With r2SCAN+rVV10, we obtain for TlSn2Cl5 in I4/mcm, No. 140 a specific heat capacity at constant volume c_V (T = 298 K) of 0.312 J/g·K. With r²SCAN, we obtain for LaFeN2 in P3121, No. 152 a specific heat capacity at constant volume c_V (T = 298 K) of 0.361 J/g·K. Calculations on Ba2PdF6 in Cmce, No. 64 with r²SCAN yield a specific heat capacity at constant volume c_V (T = 298 K) of 0.406 J/g·K. Calculations on Sn3W(PO4)6 in R3 with r²SCAN yield a specific heat capacity at constant volume c_V (T = 298 K) of 0.489 J/g·K. With r2SCAN+rVV10, we obtain for Zn2SiTe4 in I-42m, No. 121 a specific heat capacity at constant volume c_V (T = 298 K) of 0.246 J/g·K. Calculations on CsCoCl3·2H2O in Pcca, No. 54 with r2SCAN+U yield a specific heat capacity at constant volume c_V (T = 298 K) of 0.564 J/g·K. Calculations on Cd(CH4N2S)2(SCN)2 in P-1, No. 2 with r2SCAN+rVV10 yield a specific heat capacity at constant volume c_V (T = 298 K) of 0.805 J/g·K. Calculations on chalcopyrite In0.5Al0.5As with r2SCAN+rVV10 yield a specific heat capacity at constant volume c_V (T = 298 K) of 0.313 J/g·K. With r²SCAN, we obtain for Ca2NCl in R-3m a specific heat capacity at constant volume c_V (T = 298 K) of 0.680 J/g·K. Calculations on Ag2CdGeTe4 in I-4 with r2SCAN+rVV10 yield a specific heat capacity at constant volume c_V (T = 298 K) of 0.213 J/g·K. With r2SCAN+U, we obtain for Sr3CaMn2O8 in P4mm a specific heat capacity at constant volume c_V (T = 298 K) of 0.521 J/g·K. With r²SCAN, we obtain for TiFeIrAl in F-43m, No. 216 a specific heat capacity at constant volume c_V (T = 298 K) of 0.271 J/g·K. With r²SCAN, we obtain for Ca2LaTaO6 in Pc, No. 7 a specific heat capacity at constant volume c_V (T = 298 K) of 0.405 J/g·K. With r2SCAN+rVV10, we obtain for PdO2 in P63mc a specific heat capacity at constant volume c_V (T = 298 K) of 0.377 J/g·K. Calculations on BaLaGaO4 in P212121, No. 19 with r²SCAN yield a specific heat capacity at constant volume c_V (T = 298 K) of 0.355 J/g·K. With r²SCAN, we obtain for Na2ZnGe2S6 in Cc a specific heat capacity at constant volume c_V (T = 298 K) of 0.551 J/g·K.